First-principles data

* hexagonal PtCaP(11-20) surface (space group P-6m2, no. 187), 10.0 Å film: v2-sregTM (remark: doubtful) average DOS within approximately ±0.2 eV of the Fermi level 0.402 states/eV per atom